Simulation summary

Calculations on electrons in SnS in Cmcm with HSE06 + spin-orbit coupling yield a Seebeck coefficient (1e+18 cm⁻³ doping, 900 K) of -602 uV/K, a Seebeck coefficient (1e+19 cm⁻³ doping, 900 K) of -405 uV/K, a Seebeck coefficient (1e+20 cm⁻³ doping, 900 K) of -216 uV/K and a Seebeck coefficient (1e+21 cm⁻³ doping, 900 K) of -91 uV/K.
With r2SCAN + spin-orbit coupling, we obtain for holes in wurtz-stannite GaCd2AgSe4 in Pmn21 (remark: The undoped crystal's own electrons and holes change the coefficient by 10 μV/K or more up to 10¹⁸ per cm³ at 900 K, and the second set's often at heavier doping and lower temperature too. Those values hang on the gap, and on giving electrons and holes the same relaxation time. r2SCAN usually makes a gap too narrow. HSE06 gives these bands a gap of 1.46 eV) a Seebeck coefficient (1e+18 cm⁻³ doping, 900 K) of 612 uV/K, a Seebeck coefficient (1e+19 cm⁻³ doping, 900 K) of 475 uV/K, a Seebeck coefficient (1e+20 cm⁻³ doping, 900 K) of 284 uV/K and a Seebeck coefficient (1e+21 cm⁻³ doping, 900 K) of 124 uV/K.
With r2SCAN + spin-orbit coupling, we obtain for holes in Ba3Hf2O5S2 in I4/mmm a Seebeck coefficient (1e+18 cm⁻³ doping, 900 K) of 790 uV/K, a Seebeck coefficient (1e+19 cm⁻³ doping, 900 K) of 592 uV/K, a Seebeck coefficient (1e+20 cm⁻³ doping, 900 K) of 393 uV/K and a Seebeck coefficient (1e+21 cm⁻³ doping, 900 K) of 193 uV/K.
With HSE06 + spin-orbit coupling, we obtain for electrons in ceria (CeO2) in Fm-3m (remark: The electrons are so heavy that they may hop rather than move in bands, which the calculation assumes) a Seebeck coefficient (1e+18 cm⁻³ doping, 900 K) of -941 uV/K, a Seebeck coefficient (1e+19 cm⁻³ doping, 900 K) of -742 uV/K, a Seebeck coefficient (1e+20 cm⁻³ doping, 900 K) of -544 uV/K and a Seebeck coefficient (1e+21 cm⁻³ doping, 900 K) of -345 uV/K.
With HSE06 + spin-orbit coupling, we obtain for electrons in BaZnBi2 in I4/mmm a Seebeck coefficient (1e+18 cm⁻³ doping, 900 K) of -5 uV/K, a Seebeck coefficient (1e+19 cm⁻³ doping, 900 K) of -6 uV/K, a Seebeck coefficient (1e+20 cm⁻³ doping, 900 K) of -18 uV/K and a Seebeck coefficient (1e+21 cm⁻³ doping, 900 K) of -72 uV/K.
With r2SCAN + spin-orbit coupling, we obtain for holes in arsenopyrite-type RhP2 (remark: The undoped crystal's own electrons and holes change the coefficient by 10 μV/K or more up to 10¹⁹ per cm³ at 600 K and up to 10¹⁹ at 900 K, and the second set's often at heavier doping and lower temperature too. Those values hang on the gap, and on giving electrons and holes the same relaxation time. r2SCAN usually makes a gap too narrow. HSE06 gives these bands a gap of 0.81 eV) a Seebeck coefficient (1e+18 cm⁻³ doping, 900 K) of 256 uV/K, a Seebeck coefficient (1e+19 cm⁻³ doping, 900 K) of 299 uV/K, a Seebeck coefficient (1e+20 cm⁻³ doping, 900 K) of 288 uV/K and a Seebeck coefficient (1e+21 cm⁻³ doping, 900 K) of 119 uV/K.
Calculations on holes in Ba3RhC3N3 in P63/m with HSE06 + spin-orbit coupling yield a Seebeck coefficient (1e+18 cm⁻³ doping, 900 K) of 212 uV/K, a Seebeck coefficient (1e+19 cm⁻³ doping, 900 K) of 543 uV/K, a Seebeck coefficient (1e+20 cm⁻³ doping, 900 K) of 357 uV/K and a Seebeck coefficient (1e+21 cm⁻³ doping, 900 K) of 154 uV/K.
With HSE06 + spin-orbit coupling, we obtain for holes in X2-Y2SiO5 in C2/c a Seebeck coefficient (1e+18 cm⁻³ doping, 900 K) of 781 uV/K, a Seebeck coefficient (1e+19 cm⁻³ doping, 900 K) of 582 uV/K, a Seebeck coefficient (1e+20 cm⁻³ doping, 900 K) of 384 uV/K and a Seebeck coefficient (1e+21 cm⁻³ doping, 900 K) of 183 uV/K.
Calculations on holes in Ag4Bi3InS8 in R-3m with r2SCAN + spin-orbit coupling (remark: The undoped crystal's own electrons and holes change the coefficient by 10 μV/K or more up to 10²⁰ per cm³ at 300 K, up to 10²¹ at 600 K and up to 10²¹ at 900 K, and the second set's often at heavier doping and lower temperature too. Those values hang on the overlap, and on giving electrons and holes the same relaxation time. r2SCAN can close a real gap. HSE06 gives these bands a gap of 0.06 eV) yield a Seebeck coefficient (1e+18 cm⁻³ doping, 900 K) of 52 uV/K, a Seebeck coefficient (1e+19 cm⁻³ doping, 900 K) of 56 uV/K, a Seebeck coefficient (1e+20 cm⁻³ doping, 900 K) of 90 uV/K and a Seebeck coefficient (1e+21 cm⁻³ doping, 900 K) of 125 uV/K.
Calculations on electrons in ordered Cd0.75Zn0.25S in P-43m with HSE06 + spin-orbit coupling yield a Seebeck coefficient (1e+18 cm⁻³ doping, 900 K) of -420 uV/K, a Seebeck coefficient (1e+19 cm⁻³ doping, 900 K) of -229 uV/K and a Seebeck coefficient (1e+20 cm⁻³ doping, 900 K) of -82 uV/K.
With HSE06 + spin-orbit coupling, we obtain for electrons in In2Sn2O7 in Fd-3m a Seebeck coefficient (1e+18 cm⁻³ doping, 900 K) of -435 uV/K, a Seebeck coefficient (1e+19 cm⁻³ doping, 900 K) of -243 uV/K and a Seebeck coefficient (1e+20 cm⁻³ doping, 900 K) of -88 uV/K.
With r2SCAN + spin-orbit coupling, we obtain for electrons in GaAl3N4 in Cm a Seebeck coefficient (1e+18 cm⁻³ doping, 900 K) of -476 uV/K, a Seebeck coefficient (1e+19 cm⁻³ doping, 900 K) of -282 uV/K and a Seebeck coefficient (1e+20 cm⁻³ doping, 900 K) of -114 uV/K.
Calculations on holes in Ga4YLi in P-6m2 with r2SCAN + spin-orbit coupling (remark: The undoped crystal's own electrons and holes change the coefficient by 10 μV/K or more up to 10²⁰ per cm³ at 300 K, up to 10²⁰ at 600 K and up to 10²⁰ at 900 K, and the second set's often at heavier doping and lower temperature too. Those values, of which some even have their sign reversed, hang on the overlap, and on giving electrons and holes the same relaxation time. r2SCAN can close a real gap. HSE06 gives these bands no gap) yield a Seebeck coefficient (1e+18 cm⁻³ doping, 900 K) of -34 uV/K, a Seebeck coefficient (1e+19 cm⁻³ doping, 900 K) of -33 uV/K, a Seebeck coefficient (1e+20 cm⁻³ doping, 900 K) of -25 uV/K and a Seebeck coefficient (1e+21 cm⁻³ doping, 900 K) of 41 uV/K.
Calculations on electrons in YBa4SbO8 in Cmmm with r2SCAN + spin-orbit coupling yield a Seebeck coefficient (1e+18 cm⁻³ doping, 900 K) of -567 uV/K, a Seebeck coefficient (1e+19 cm⁻³ doping, 900 K) of -370 uV/K, a Seebeck coefficient (1e+20 cm⁻³ doping, 900 K) of -184 uV/K and a Seebeck coefficient (1e+21 cm⁻³ doping, 900 K) of -69 uV/K.
With HSE06 + spin-orbit coupling, we obtain for electrons in beta-GaNaO2 a Seebeck coefficient (1e+18 cm⁻³ doping, 900 K) of -511 uV/K, a Seebeck coefficient (1e+19 cm⁻³ doping, 900 K) of -315 uV/K and a Seebeck coefficient (1e+20 cm⁻³ doping, 900 K) of -138 uV/K.
Calculations on electrons in CaGe2 in P63mc with HSE06 + spin-orbit coupling yield a Seebeck coefficient (1e+18 cm⁻³ doping, 900 K) of -70 uV/K, a Seebeck coefficient (1e+19 cm⁻³ doping, 900 K) of -71 uV/K, a Seebeck coefficient (1e+20 cm⁻³ doping, 900 K) of -77 uV/K and a Seebeck coefficient (1e+21 cm⁻³ doping, 900 K) of -82 uV/K.
Calculations on holes in BiLa2O5 in P21/c with r2SCAN + spin-orbit coupling (remark: The undoped crystal's own electrons and holes change the coefficient by 10 μV/K or more up to 10²⁰ per cm³ at 300 K, up to 10²⁰ at 600 K and up to 10²¹ at 900 K, and the second set's often at heavier doping and lower temperature too. Those values, of which some even have their sign reversed, hang on the gap, and on giving electrons and holes the same relaxation time. r2SCAN usually makes a gap too narrow. HSE06 gives these bands a gap of 0.11 eV) yield a Seebeck coefficient (1e+18 cm⁻³ doping, 900 K) of -2 uV/K, a Seebeck coefficient (1e+19 cm⁻³ doping, 900 K) of 0 uV/K, a Seebeck coefficient (1e+20 cm⁻³ doping, 900 K) of 14 uV/K and a Seebeck coefficient (1e+21 cm⁻³ doping, 900 K) of 64 uV/K.
Calculations on holes in HgCd2SeS2 in Cmc21 with HSE06 + spin-orbit coupling yield a Seebeck coefficient (1e+18 cm⁻³ doping, 900 K) of 698 uV/K, a Seebeck coefficient (1e+19 cm⁻³ doping, 900 K) of 500 uV/K, a Seebeck coefficient (1e+20 cm⁻³ doping, 900 K) of 307 uV/K and a Seebeck coefficient (1e+21 cm⁻³ doping, 900 K) of 139 uV/K.
With HSE06 + spin-orbit coupling, we obtain for electrons in defect chalcopyrite In2HgSe4 a Seebeck coefficient (1e+18 cm⁻³ doping, 900 K) of -386 uV/K, a Seebeck coefficient (1e+19 cm⁻³ doping, 900 K) of -199 uV/K and a Seebeck coefficient (1e+20 cm⁻³ doping, 900 K) of -70 uV/K.
Calculations on holes in rhombohedral CsGeBr3 in R3m with HSE06 + spin-orbit coupling yield a Seebeck coefficient (1e+18 cm⁻³ doping, 900 K) of 398 uV/K, a Seebeck coefficient (1e+19 cm⁻³ doping, 900 K) of 212 uV/K and a Seebeck coefficient (1e+20 cm⁻³ doping, 900 K) of 82 uV/K.
With HSE06 + spin-orbit coupling, we obtain for electrons in SnZnLa2S5 in Cmc21 a Seebeck coefficient (1e+18 cm⁻³ doping, 900 K) of -588 uV/K, a Seebeck coefficient (1e+19 cm⁻³ doping, 900 K) of -421 uV/K, a Seebeck coefficient (1e+20 cm⁻³ doping, 900 K) of -227 uV/K and a Seebeck coefficient (1e+21 cm⁻³ doping, 900 K) of -61 uV/K.
With HSE06 + spin-orbit coupling, we obtain for holes in IrSi3P3 in P21 a Seebeck coefficient (1e+18 cm⁻³ doping, 900 K) of 726 uV/K, a Seebeck coefficient (1e+19 cm⁻³ doping, 900 K) of 527 uV/K, a Seebeck coefficient (1e+20 cm⁻³ doping, 900 K) of 330 uV/K and a Seebeck coefficient (1e+21 cm⁻³ doping, 900 K) of 139 uV/K.
With HSE06 + spin-orbit coupling, we obtain for electrons in Pd3P2S8 in P-3m1 a Seebeck coefficient (1e+18 cm⁻³ doping, 900 K) of -754 uV/K, a Seebeck coefficient (1e+19 cm⁻³ doping, 900 K) of -555 uV/K, a Seebeck coefficient (1e+20 cm⁻³ doping, 900 K) of -358 uV/K and a Seebeck coefficient (1e+21 cm⁻³ doping, 900 K) of -173 uV/K.
With r2SCAN + spin-orbit coupling, we obtain for holes in Ba3SiS5 in Pnma a Seebeck coefficient (1e+18 cm⁻³ doping, 900 K) of 794 uV/K, a Seebeck coefficient (1e+19 cm⁻³ doping, 900 K) of 596 uV/K, a Seebeck coefficient (1e+20 cm⁻³ doping, 900 K) of 398 uV/K and a Seebeck coefficient (1e+21 cm⁻³ doping, 900 K) of 198 uV/K.
With HSE06 + spin-orbit coupling, we obtain for electrons in In2AgPSe2 in I-4m2 a Seebeck coefficient (1e+18 cm⁻³ doping, 900 K) of -339 uV/K and a Seebeck coefficient (1e+19 cm⁻³ doping, 900 K) of -166 uV/K.
Calculations on holes in TiSrTeO6 in P312 with r2SCAN + spin-orbit coupling (remark: The holes are so heavy that they may hop rather than move in bands, which the calculation assumes) yield a Seebeck coefficient (1e+18 cm⁻³ doping, 900 K) of 859 uV/K, a Seebeck coefficient (1e+19 cm⁻³ doping, 900 K) of 660 uV/K, a Seebeck coefficient (1e+20 cm⁻³ doping, 900 K) of 462 uV/K and a Seebeck coefficient (1e+21 cm⁻³ doping, 900 K) of 264 uV/K.
Calculations on electrons in CaAs2O6 in P-31m with r2SCAN + spin-orbit coupling yield a Seebeck coefficient (1e+18 cm⁻³ doping, 900 K) of -547 uV/K, a Seebeck coefficient (1e+19 cm⁻³ doping, 900 K) of -350 uV/K and a Seebeck coefficient (1e+20 cm⁻³ doping, 900 K) of -167 uV/K.
Calculations on electrons in Ca2V2O7 in C2/m with r2SCAN + spin-orbit coupling yield a Seebeck coefficient (1e+18 cm⁻³ doping, 900 K) of -837 uV/K, a Seebeck coefficient (1e+19 cm⁻³ doping, 900 K) of -639 uV/K, a Seebeck coefficient (1e+20 cm⁻³ doping, 900 K) of -440 uV/K and a Seebeck coefficient (1e+21 cm⁻³ doping, 900 K) of -242 uV/K.
Calculations on electrons in HgCdTe2 in P-4m2 with HSE06 + spin-orbit coupling yield a Seebeck coefficient (1e+18 cm⁻³ doping, 900 K) of -222 uV/K and a Seebeck coefficient (1e+19 cm⁻³ doping, 900 K) of -122 uV/K.
With HSE06 + spin-orbit coupling, we obtain for electrons in PdCaSeO6 in P312 a Seebeck coefficient (1e+18 cm⁻³ doping, 900 K) of -824 uV/K, a Seebeck coefficient (1e+19 cm⁻³ doping, 900 K) of -625 uV/K, a Seebeck coefficient (1e+20 cm⁻³ doping, 900 K) of -427 uV/K and a Seebeck coefficient (1e+21 cm⁻³ doping, 900 K) of -229 uV/K.
Calculations on holes in RbLiS in P4/nmm with HSE06 + spin-orbit coupling yield a Seebeck coefficient (1e+18 cm⁻³ doping, 900 K) of 812 uV/K, a Seebeck coefficient (1e+19 cm⁻³ doping, 900 K) of 614 uV/K, a Seebeck coefficient (1e+20 cm⁻³ doping, 900 K) of 418 uV/K and a Seebeck coefficient (1e+21 cm⁻³ doping, 900 K) of 231 uV/K.
Calculations on electrons in Na3AlH2P2O9 in C2/m with HSE06 + spin-orbit coupling yield a Seebeck coefficient (1e+18 cm⁻³ doping, 900 K) of -553 uV/K, a Seebeck coefficient (1e+19 cm⁻³ doping, 900 K) of -356 uV/K and a Seebeck coefficient (1e+20 cm⁻³ doping, 900 K) of -171 uV/K.